DFT results

At the r2SCAN molecular dynamics level, one impact of a neutral 25 eV Ar atom on bare a-InGaZnO4 (target at 0 K, bombarded at normal incidence, line of incidence 0.86 Å from O (2.0 Å below the surface) and 1.02 Å from Zn (2.0 Å below), depth zero at the highest host atom, negative on the vacuum side) (remark: one trajectory, not a mean; a learned potential made the glass) shows an instantaneous penetration depth of the projectile at 1.2 fs of -1.72 Å, an instantaneous penetration depth of the projectile at 7.1 fs of -1.07 Å, an instantaneous penetration depth of the projectile at 13 fs of -0.42 Å, an instantaneous penetration depth of the projectile at 19 fs of 0.23 Å, an instantaneous penetration depth of the projectile at 27.9 fs of 0.96 Å and an instantaneous penetration depth of the projectile at 50.4 fs of 0.97 Å.
At the r2SCAN molecular dynamics level, one impact of a neutral 75 eV Ar atom on Cl-terminated Si(100)-(2×1) (one Cl per dimer atom) (incident along the surface normal, impact point 0.1 Å from the centre of the widest gap among the topmost atoms, path 1.90 Å from Si at 1.2 Å below the top and 0.15 Å from Si at 2.5 Å below the top, substrate at 0 K, depths relative to the highest host atom, positive downward) (remark: the slab is thin for this impact; one trajectory, not a mean) shows an instantaneous penetration depth of the projectile at 523.4 fs of 3.31 Å.
According to r2SCAN molecular dynamics, one impact of a neutral 50 eV Ar atom on fluorinated monoclinic HfO2(-111), with 18.3 F per nm², after adding 6.1 HF per nm² (target at 0 K, bombarded at normal incidence, line of incidence 1.12 Å from H (2.2 Å below the surface) and 0.58 Å from O (2.9 Å below), depth zero at the highest host atom, negative on the vacuum side) (remark: one trajectory, not a mean) has an instantaneous penetration depth of the projectile at 26 fs of 0.40 Å, an instantaneous penetration depth of the projectile at 30.2 fs of 1.05 Å, an instantaneous penetration depth of the projectile at 44.6 fs of 2.49 Å, an instantaneous penetration depth of the projectile at 51.6 fs of 2.76 Å, an instantaneous penetration depth of the projectile at 109.9 fs of 3.54 Å and an instantaneous penetration depth of the projectile at 220.5 fs of 1.56 Å.
According to r2SCAN molecular dynamics, one impact of a neutral 15 eV He atom on uncovered W(100) substrate (normally incident, aimed 1.86 Å from one top-layer W atom and 1.91 Å from another, substrate temperature 0 K, depths relative to the highest substrate atom, negative above it) (remark: one trajectory, not a mean) has an instantaneous penetration depth of the projectile at 253.9 fs of 1.63 Å.
According to r2SCAN molecular dynamics, one impact of a neutral 25 eV H atom on a-SiO2 surface at a free OH coverage of 1.4 per nm² (target at 0 K, bombarded at normal incidence, line of incidence 0.34 Å from O (0.6 Å below the surface) and 1.46 Å from Si (1.2 Å below), depth zero at the highest host atom, negative on the vacuum side) (remark: the slab is thin for this impact; one trajectory, not a mean; a learned potential made the glass) has an instantaneous penetration depth of the projectile at 0.1 fs of -2.16 Å, an instantaneous penetration depth of the projectile at 1 fs of -1.53 Å, an instantaneous penetration depth of the projectile at 2 fs of -0.91 Å, an instantaneous penetration depth of the projectile at 2.9 fs of -0.28 Å, an instantaneous penetration depth of the projectile at 3.8 fs of 0.24 Å and an instantaneous penetration depth of the projectile at 4.1 fs of 0.33 Å.
At the r2SCAN molecular dynamics level, one impact of a neutral 35 eV Ar atom on clean MgO(100) (incident along the normal, aimed at a point 0.1 Å from the highest Mg atom, on a line that passes 0.10 Å from Mg at the top and 0.09 Å from O 2.1 Å below the top, slab at 0 K, depths below the host's highest atom, negative above it) (remark: one trajectory, not a mean) shows an instantaneous penetration depth of the projectile at 45.4 fs of -0.81 Å, an instantaneous penetration depth of the projectile at 79 fs of -1.39 Å, an instantaneous penetration depth of the projectile at 97.8 fs of -2.04 Å, an instantaneous penetration depth of the projectile at 113.9 fs of -2.66 Å, an instantaneous penetration depth of the projectile at 149 fs of -4.06 Å and an instantaneous penetration depth of the projectile at 166.3 fs of -4.74 Å.
According to r2SCAN molecular dynamics, one impact of a neutral 50 eV Ar atom on NH2/NH-terminated β-Si3N4(0001) (6.0 and 6.0 nm⁻², respectively) (θ = 0°, aim point 0.1 Å from the topmost Si atom, impact parameters 0.52 Å to H at 0.9 Å above the top and 0.98 Å to N at the top, T = 0 K, depth positive below the host's topmost atom and negative above) (remark: one trajectory, not a mean) has an instantaneous penetration depth of the projectile at 0.8 fs of -3.78 Å, an instantaneous penetration depth of the projectile at 5 fs of -3.13 Å, an instantaneous penetration depth of the projectile at 9.2 fs of -2.48 Å, an instantaneous penetration depth of the projectile at 13.4 fs of -1.84 Å, an instantaneous penetration depth of the projectile at 17.9 fs of -1.22 Å and an instantaneous penetration depth of the projectile at 23.2 fs of -0.60 Å.
According to r2SCAN molecular dynamics, one impact of a neutral 25 eV H atom on bare a-Al2O3 (normal incidence, aimed 0.1 Å from the highest Al atom, along a line passing 0.10 Å from Al 0.5 Å below the top and 1.69 Å from O at the top, slab at 0 K, depths measured down from the host's highest atom, negative above it) (remark: one trajectory, not a mean; a learned potential made the glass) has an instantaneous penetration depth of the projectile at 5.7 fs of -0.77 Å, an instantaneous penetration depth of the projectile at 6.7 fs of -1.35 Å, an instantaneous penetration depth of the projectile at 7.6 fs of -1.94 Å and an instantaneous penetration depth of the projectile at 8.6 fs of -2.52 Å.